Calculated properties

r2SCAN+rVV10 run on yttrium orthoaluminate (010) (orthorhombic perovskite structure)/gold(111) interface finished: interlayer distance at the interface = 1.80 Å
r2SCAN+rVV10 run on lithium niobate (11−20) (lithium niobate structure)/lead(001) interface finished: interlayer distance at the interface = 2.65 Å
r2SCAN+rVV10 run on strontium molybdate (001) (scheelite structure)/nickel(111) interface finished: interlayer distance at the interface = 1.66 Å
r2SCAN+rVV10 run on niobium pentoxide (100) (B-type pentoxide structure)/gold(001) interface finished: interlayer distance at the interface = 2.39 Å
r2SCAN+rVV10 run on lithium chloride (110) (rock salt structure)/platinum(111) interface finished: interlayer distance at the interface = 2.55 Å
r2SCAN+rVV10 run on antimony trioxide (100) (valentinite structure)/nickel(111) interface finished: interlayer distance at the interface = 2.05 Å
r2SCAN+rVV10 run on titanium dioxide (001) (anatase structure)/lead(111) interface finished: interlayer distance at the interface = 1.96 Å
r2SCAN+rVV10 run on Pt(001) on SrO(001) (rock salt structure) finished: interlayer distance at the interface = 2.48 Å
r2SCAN+rVV10 run on lithium fluoride (110) (rock salt structure)/molybdenum(110) interface finished: interlayer distance at the interface = 2.39 Å
r2SCAN+rVV10 run on aluminum fluoride (10−10) (rhombohedral trifluoride structure)/ruthenium aluminide (110) interface finished: interlayer distance at the interface = 2.14 Å
r2SCAN+rVV10 run on BaO-terminated barium titanate (001) (cubic perovskite structure)/silver(001) interface finished: interlayer distance at the interface = 3.36 Å
r2SCAN+rVV10 run on SrO-terminated strontium titanate (001) (cubic perovskite structure)/copper(001) interface finished: interlayer distance at the interface = 2.37 Å
r2SCAN+rVV10 run on ZrO2-terminated barium zirconate (001) (cubic perovskite structure)/nickel(001) interface finished: interlayer distance at the interface = 1.98 Å
r2SCAN+rVV10 run on zirconia(210) (polar orthorhombic hafnia structure)/nickel(111) interface finished: interlayer distance at the interface = 1.64 Å
r2SCAN+rVV10 run on tantalum pentoxide (111) (B-type pentoxide structure)/indium(101) interface finished: interlayer distance at the interface = 1.99 Å
r2SCAN+rVV10 run on Ag(111) on PbWO4(001) (scheelite structure) finished: interlayer distance at the interface = 2.48 Å